First-principles data

With PBEsol, we obtain for HfZrO4 (space group Pc) (-0.8% biaxial strain in the (001) plane) a ΔE vs. the undeformed cell of 1.816 meV atom⁻¹ and an average in-plane stress (tensile positive) of -3.301 GPa.
With PET-OMat-S (machine-learned potential), we obtain for rutile titanium(IV) oxide (space group P42/mnm) (-1% biaxial strain parallel to (001)) a ΔE vs. the undeformed cell of 2.245 meV atom⁻¹ and an average in-plane stress (tensile positive) of -3.389 GPa.
With SevenNet-l3i5 (machine-learned potential), we obtain for SiZrO4 (space group I-4m2) (-1.2% biaxial strain parallel to (001)) a ΔE vs. the undeformed cell of 2.735 meV atom⁻¹ and an average in-plane stress (tensile positive) of -3.107 GPa.
Calculations on 4H-Si (space group P63/mmc) (+3% biaxial strain in the (11-20) plane, other dimensions held) with CHGNet 0.3.0 (machine-learned potential) yield a ΔE vs. the undeformed cell of 13.49 meV atom⁻¹ and an average in-plane stress (tensile positive) of 3.280 GPa.
With MACE-MPA-0 (machine-learned potential), we obtain for Al2TaNbO8 (space group Pnc2) (-0.75% biaxial strain parallel to (100)) a ΔE vs. the undeformed cell of 1.312 meV atom⁻¹ and an average in-plane stress (tensile positive) of -2.714 GPa.
With PET-OMat-S (machine-learned potential), we obtain for La2Co3Cu3 (space group Pmmm) (-2.4% biaxial strain parallel to (001)) a ΔE vs. the undeformed cell of 7.959 meV atom⁻¹ and an average in-plane stress (tensile positive) of -3.392 GPa.
With rigid-ion Morse (force field), we obtain for cubic perovskite strontium titanium oxide (-4.5% axial strain in the [111] direction) a ΔE vs. the undeformed cell of 24.32 meV atom⁻¹ and a uniaxial stress (tension positive) of -14.41 GPa.
Calculations on SnTe (space group Cmcm) (-1.5% uniaxial strain along [100], other dimensions held) with rev-vdW-DF2 yield a ΔE vs. the undeformed cell of 1.728 meV atom⁻¹ and a uniaxial stress (tension positive) of -1.143 GPa.
Calculations on SiGe3 (space group P-4m2) (-3% biaxial strain in the (001) plane) with revPBE (remark: doubtful: it includes the strain energy of another functional's geometry) yield a ΔE vs. the undeformed cell of 40.31 meV atom⁻¹.
With non-SCC DFTB (tight binding), we obtain for silicon(IV) oxide (space group I4/mmm) (+1.5% biaxial strain parallel to (001)) a ΔE vs. the undeformed cell of 4.209 meV atom⁻¹ and an average in-plane stress (tensile positive) of 2.711 GPa.
Calculations on Ba2ZrNbO6 (space group P4/mmm) (uniaxially strained by +2% along [100], zero transverse strain) with MACE-MPA-0 (machine-learned potential) yield a ΔE vs. the undeformed cell of 4.893 meV atom⁻¹ and a uniaxial stress (tension positive) of 5.082 GPa.
Calculations on RuNiGeSi (space group Pmn21) (-3% uniaxial strain along [100], other dimensions held) with PBEsol yield a ΔE vs. the undeformed cell of 10.47 meV atom⁻¹ and a uniaxial stress (tension positive) of -8.527 GPa.
Calculations on Ga4P3Sb (space group Amm2) (+1% uniaxial strain along [100]) with PBE yield a ΔE vs. the undeformed cell of 0.718 meV atom⁻¹ and a uniaxial stress (tension positive) of 1.065 GPa.
Calculations on Ba2TiSnO6 (space group P4/mmm) (+3% biaxial strain in the (110) plane) with PET-OMAD-S (machine-learned potential) yield a ΔE vs. the undeformed cell of 21.29 meV atom⁻¹ and an average in-plane stress (tensile positive) of 8.056 GPa.
With PET-OMAD-S (machine-learned potential), we obtain for AgCu2Al3O6 (space group C2/m) (-1.5% biaxial strain in the (001) plane, other dimensions held) a ΔE vs. the undeformed cell of 5.910 meV atom⁻¹ and an average in-plane stress (tensile positive) of -6.364 GPa.
With MACE-MPA-0 (machine-learned potential), we obtain for ordered W0.5Mo0.5O3 (space group P21/m) (+1.5% axial strain in the [001] direction) a ΔE vs. the undeformed cell of 1.386 meV atom⁻¹ and a uniaxial stress (tension positive) of 2.076 GPa.
With LDA, we obtain for sellaite (magnesium difluoride) (-1% biaxial strain parallel to (001)) a ΔE vs. the undeformed cell of 1.348 meV atom⁻¹ and an average in-plane stress (tensile positive) of -2.043 GPa.
Calculations on NaAg4Br5 (space group C2/m) (+1.6% biaxial strain parallel to (001)) with PBE yield a ΔE vs. the undeformed cell of 1.460 meV atom⁻¹ and an average in-plane stress (tensile positive) of 0.593 GPa.
Calculations on ordered Hf0.25Zr0.75O2 (space group I-42m) (-1% axial strain in the [110] direction) with PET-MAD-S 1.6 (machine-learned potential) yield a ΔE vs. the undeformed cell of 0.828 meV atom⁻¹ and a uniaxial stress (tension positive) of -2.485 GPa.
Calculations on wurtzite Si0.5Ge0.5 (space group P63mc) (uniaxially strained by +2% along [1-100], zero transverse strain) with PBE yield a ΔE vs. the undeformed cell of 4.188 meV atom⁻¹ and a uniaxial stress (tension positive) of 3.014 GPa.
Calculations on Fe2CoNi (space group P4/mmm) ((001)-plane biaxial strain: +1%, cell clamped out of plane) with PET-OMat-S (machine-learned potential) yield a ΔE vs. the undeformed cell of 1.421 meV atom⁻¹ and an average in-plane stress (tensile positive) of 1.390 GPa.
Calculations on Li2FeTe2 (space group P-4m2) (+1% biaxial strain parallel to (001)) with SevenNet-l3i5 (machine-learned potential) (remark: not the ground state) yield a ΔE vs. the undeformed cell of 0.586 meV atom⁻¹ and an average in-plane stress (tensile positive) of 0.368 GPa.
Calculations on CsErSe4 (space group P4/nbm) (-0.8% axial strain in the [001] direction) with SevenNet-l3i5 (machine-learned potential) (remark: not the ground state) yield a ΔE vs. the undeformed cell of 0.228 meV atom⁻¹ and a uniaxial stress (tension positive) of -0.304 GPa.
Calculations on cubic BaZrO3 (space group Pm-3m) (-2.4% uniaxial strain along [110], other dimensions held) with vdW-DF-cx yield a ΔE vs. the undeformed cell of 7.867 meV atom⁻¹ and a uniaxial stress (tension positive) of -7.309 GPa.
Calculations on copper monochloride (space group I41/amd) (+1.6% axial strain in the [100] direction) with PBEsol yield a ΔE vs. the undeformed cell of 0.153 meV atom⁻¹ and a uniaxial stress (tension positive) of 0.272 GPa.
Calculations on hexagonal BaTiO3 (space group P63/mmc) (-1% uniaxial strain along [0001]) with rigid-ion Morse (force field) yield a ΔE vs. the undeformed cell of 1.186 meV atom⁻¹ and a uniaxial stress (tension positive) of -2.869 GPa.
Calculations on ordered AlP0.5As0.5 (space group P3m1) (strained +3.6% in shear between [0001] and [1-100]) with PET-OMat-S+D3(BJ) (machine-learned potential) yield a ΔE vs. the undeformed cell of 3.094 meV atom⁻¹ and a shear component of the stress tensor of 1.298 GPa.
With PET-MAD-S 1.6 (machine-learned potential), we obtain for Al4PAs2Sb (space group Pmm2) (+1.6% uniaxial strain along [100]) a ΔE vs. the undeformed cell of 1.742 meV atom⁻¹ and a uniaxial stress (tension positive) of 1.463 GPa.
Calculations on Ge3SSeTe (space group Cm) (+2.4% uniaxial strain along [001]) with PET-OMAD-S (machine-learned potential) yield a ΔE vs. the undeformed cell of 1.255 meV atom⁻¹ and a uniaxial stress (tension positive) of 0.727 GPa.
Calculations on α-trisilicon tetranitride (space group P31c) (-3% biaxial strain parallel to (0001)) with PET-OMAD-S+D3(BJ) (machine-learned potential) yield a ΔE vs. the undeformed cell of 27.09 meV atom⁻¹ and an average in-plane stress (tensile positive) of -13.80 GPa.
With PET-OMat-S (machine-learned potential), we obtain for K4ZnP2 (space group R-3m) (+4.5% biaxial strain parallel to (0001)) a ΔE vs. the undeformed cell of 14.39 meV atom⁻¹ and an average in-plane stress (tensile positive) of 1.339 GPa.
Calculations on TaNb5N6 (space group P-6m2) (+1.2% biaxial strain parallel to (0001)) with MACE-MPA-0 (machine-learned potential) yield a ΔE vs. the undeformed cell of 5.782 meV atom⁻¹ and an average in-plane stress (tensile positive) of 7.032 GPa.